Simulation summary

According to optB88-vdW, the (001) surface of YAgSe2 (P212121) (6.8 Å film) has an electron affinity χ of 4.1 eV.
According to PBEsol, Cl substituting for F in SrMoF6 (Fm-3m) (1 in 24) has a substitutional energy of 2.1 eV.
At the r²SCAN level, a S(Rh)⁰ center in Rh3Bi2S2 (I213, #199) (28 atoms per supercell) shows an electronic DOS in a window of about ±0.4 eV centered on the Fermi energy of 0.441 states/eV per atom.
At the r2SCAN+D3(BJ)-ATM level, a Se(S) center (site 2 of 3) in In2S3 (Pbam, #55) (substitution level 1/24) (remark: doubtful: it includes the strain energy of another functional's geometry) shows a substitutional energy of 0.2 eV.
At the MACE-MPA-0 (machine-learned potential) level, Zr2CoNiSb2 (110) (I-42d, #122) (d_slab = 6.4 Å) shows a specific surface energy of 1.5 J m⁻².
According to PBEsol, a P(O) center (site 3 of 4) in hexagonal YGaO3 (P63cm, #185) (substitution level 1/18) has a total magnetization of the cell of 1 Bohr magnetons and a largest local spin magnetic moment μ_spin of 0.260 Bohr magnetons.
According to rVV10, SrIrO3 (P63mc, #186) has a mean atomic volume of 14 Å^3/atom.
At the LDA level, Cd2HgSeTe2 (Cmc21) shows a computed ε(lowest unoccupied) − ε(highest occupied) of 0.000 eV.
According to HSE06, MgPdGa (010) (Pnma, #62) (d_slab = 8.3 Å) (remark: doubtful: it includes the strain energy of another functional's geometry) has a specific surface energy of 1.2 J m⁻².
According to r²SCAN, Zr2S3 (010) (C2/m, #12) (d_slab = 21.4 Å) has an electronic DOS in a window of about ±0.2 eV centered on the Fermi energy of 0.368 states/eV per atom.
At the HSE06 level, GeSi4O10 (F222) shows a computed largest Eg near the Fermi energy of 7.056 eV and a computed ε(lowest unoccupied) − ε(highest occupied) of 7.056 eV.
At the PBEsol level, Hf4Mn3Ir (Pmmm, #47) shows a compression modulus of 187 GPa.